Simulation summary

1. Ga4Al4P5As3 (space group Pmm2), at 8 GPa: r²SCAN absorption edge at α = 10 μm⁻¹ 3.355 eV, 589 nm reflectivity 28.05 %, index of refraction n for 589 nm light 3.251, extinction coefficient κ (λ = 589 nm) 0.032, index of refraction n for 193 nm light 1.802
2. monoclinic C20H18 (space group C2), biaxial ε∥ = +1.2%, (001) plane: B1WC calculated band-gap energy 4.02 eV
3. monoclinic NbMnS4 (space group P2/m), keeping the NbWS4 lattice: r²SCAN+D3(BJ) 589 nm reflectivity 28.72 %, index of refraction n for 589 nm light 2.639, extinction coefficient κ (λ = 589 nm) 1.252, index of refraction n for 193 nm light 1.618, extinction coefficient κ (λ = 193 nm) 1.837
4. Ga5Al2P4Sb3 (space group R3m), +1.2% biaxial strain in the (10-10) plane: r²SCAN relative change in the (10-10) interplanar spacing -0.745 %
5. monoclinic ZnHg4SeTe4 (space group Cm), keeping the Cd4ZnSeTe4 lattice: r²SCAN calculated band-gap energy 0.00 eV
6. C6H12CuN2O8 (space group P-1): r²SCAN+D3(BJ) bulk modulus B 18 GPa
7. hexagonal Al3Ir (space group P63/mmc): TM density of electronic states g(E) within roughly 0.2 eV on either side of the Fermi level 0.240 states/eV per atom
8. monoclinic Mn2GeCl6 (space group C2/m): rVV10 calculated band-gap energy 1.74 eV
9. rhombohedral Mn3PO7 (space group R3m): PBEsol total magnetic moment per atom 1.09 μ_B/atom
10. In3Al3P4As2 (space group P3m1), +2% biaxial strain in the (0001) plane: HSE06 calculated lowest direct band-gap energy E_dir 1.705 eV, harmonic mean of the directional hole effective masses 0.282 mₑ
11. orthorhombic NiPt2Hf3Si3 (space group Imm2): PBEsol ΔHf -0.97 eV/atom
12. Y2PdMn3Al4 (space group P-4m2): AM05 total magnetic moment per atom 0.98 μ_B/atom